Computed values

| crystal | space group | system | theory | remark | reduction of the lattice thermal conductivity at 300 K [%] | added thermal resistivity at 300 K [m K/kW] |
|---|---|---|---|---|---|---|
| 3C-SiC | F-43m | Sc on C's site, charge +3, Sc relaxed off the site, like an interstitial beside a vacancy, no free-carrier scattering, 1e20 defects/cm³ | PBEsol (partly with r2SCAN force constants) + T-matrix and Boltzmann transport | the same calculation in r2SCAN missed its lab check on dopants that give free carriers; the defect's scattering is probably a little low; from a small supercell, whose images affect the defect strongly | 70 | 4.8 |